First-principles data

| Crystal | Symmetry | Method | Result |
|---|---|---|---|
| Ti2S3 | C2/c | r²SCAN | E_f -1.59 eV per atom |
| MgHgSe2 | Cm | r2SCAN+rVV10 | C46 5.3 GPa |
| Bi2 Li3 Nd1 | P-3m1 | r²SCAN | modulus of elasticity in shear 30.7 GPa; Young's modulus of elasticity 73.5 GPa; lateral contraction ratio ν 0.20; density 6.80 g cm⁻³; bulk modulus of elasticity 40.3 GPa; universal elastic anisotropy (AU) 1.1 |
| Cl6 Pu1 Sb1 | R-3 | r2SCAN+rVV10 | magnitude of the Pu spin magnetic moment with spin-orbit coupling 4.54 μB; net spin magnetic moment including spin–orbit interaction 4.85 μB per formula unit |
| K2 Mg1 Np2 Se6 | C2/m | r2SCAN+rVV10 | calculated direct band gap 1.43 eV; calculated band-gap energy (incl. SOC) 1.14 eV |
| F8 Fe1 Li6 | Immm | r2SCAN+U | n-type DOS effective mass 39 m₀; effective density of states for electrons at T = 300 K 6e+21 cm⁻³; splitting between the lowest CB and the next like-spin CB 0.10 eV; hole density-of-states effective mass 25 m₀; effective valence band density of states (300 K) 3.2e+21 cm⁻³; energy offset ΔE to the next same-spin valence band 1.39 eV |
| C4H8BF4LiO | P21/c | r2SCAN+rVV10 | density 1.62 g cm⁻³ |
| Zr3Ni3Sb4 | I-43d | r²SCAN | bulk/shear modulus ratio 1.86; longitudinal sound velocity vL 5.16 km/s; shear-wave speed cs 2.89 km/s; Debye sound velocity vD 3.21 km/s; T_Debye 360 K; minimum lattice thermal conductivity 0.86 W m-1 K-1 |
| As3 Ca2 Ni4 Pd1 | P-4m2 | r²SCAN | unscreened free-carrier plasma energy ħω_p 3.93 eV; minimum Drude plasma frequency over polarization directions 2.90 eV; ħω of the lowest plasmon 15.38 eV; quasi-static Q_LSPR (−ε1/ε2) at 633 nm 0.23; solar-weighted absorptance of an optically thick sample 43 %; fraction of daylight transmitted by a 10-nm-thick film 35 % |
| F6 H6 Hf1 O2 | C2/c | r2SCAN+rVV10 shifted to the HSE06 gap | photon energy hν at the 1 per micron onset of direct absorption 9.63 eV; calculated blueshift of the absorption onset from the bandgap 0.00 eV; photon energy hν at the 10 per micron onset of direct absorption 9.99 eV; α_dir(589 nm) 0.00 per μm; theoretical maximum power conversion efficiency of a 0.5 μm thick solar cell from direct absorption 0.0 % |
| Ba1 Ce1 N2 | P6_3/mmc | r2SCAN + spin-orbit coupling | valence-band spin splitting 0.00 meV; coefficient α of the SOC-induced valence-band spin splitting 0.00 eV Å; conduction-band spin splitting 0.00 meV; conduction-band spin-splitting constant α 0.00 eV Å |
| Ba1 O6 Sb1 Te1 | P312 | HSE | maximum absolute site-projected moment within Te spheres 0.14 μB; maximum absolute site-projected moment within O spheres 0.12 μB |
| B7 Ta1 Y3 | Cmcm | r²SCAN | modulus of elasticity in shear 140 GPa; Young's modulus of elasticity 330 GPa; lateral contraction ratio ν 0.17; density 6.44 g cm⁻³; bulk modulus of elasticity 168 GPa; universal elastic anisotropy (AU) 0.11 |
| ordered Sr2.5Ca0.5AlO4F | Fmm2 | r²SCAN | magnitude of e²qQ/h at the Al site 5.73 MHz; frequency of the uppermost Al NQR line 1.71 MHz; main component Vzz of the EFG tensor at F -0.99 ×10²¹ V/m²; F-site field-gradient asymmetry parameter 0.22 |
| LaSc2O4 | Cmcm | r²SCAN | mean atomic volume 12.7 Å³ per atom |
| Cu2 Fe1 Ni1 | P4mm | r²SCAN | minimum Fe–Ni interatomic distance 2.48 Å; minimum Ni–Cu interatomic distance 2.50 Å; shortest Cu–Cu bond length 2.53 Å |
| Hf2 Ir1 Zn1 | P4/mmm | r²SCAN | E_f -0.61 eV per atom |
| Cs1 F6 H3 Pb1 | R-3 | r²SCAN | n-type DOS effective mass 4.5 m₀; effective density of states for electrons at T = 300 K 2.4e+20 cm⁻³; energy offset of the second conduction band from the first 0.19 eV; mh 9.7 m₀; hole density-of-states effective mass 7.7 m₀; effective valence band density of states (300 K) 5.4e+20 cm⁻³ |
| Fe3PdPt6 | P21/m | r²SCAN | magnitude of the Pd spin magnetic moment with spin-orbit coupling 0.14 μB; magnitude of the Pt spin magnetic moment with spin-orbit coupling 0.35 μB; net spin magnetic moment including spin–orbit interaction 11.91 μB per formula unit |
| Al1 La2 Zn1 | Pmm2 | r²SCAN | reflectivity at 450 nm 62 %; reflectivity at 550 nm 61 %; reflectivity at 633 nm 62 %; reflectivity at 650 nm 63 % |
| Ba2Sc2Sb2P | I4/mmm | r2SCAN+rVV10 | real dielectric function ε1(633 nm) 10; imaginary part of the dielectric constant at a wavelength of 633 nm 9.6 |
| P2 Rh7 Sr3 | R-3m | r²SCAN | E_f -0.69 eV per atom |
| O6 Rb5 U1 | C2/m | r2SCAN shifted to the HSE06 gap | n∞ 2.09; clamped-ion dielectric permittivity ε(∞) 4.38; 589 nm refractive index 2.00; Δn (long-wavelength limit) 0.103; birefringence Δn at 589 nm 0.475; photon energy hν at the 1 per micron onset of direct absorption 0.96 eV |
| Eu3 O8 V2 | C2 | HSE | calculated band-gap energy 1.38 eV |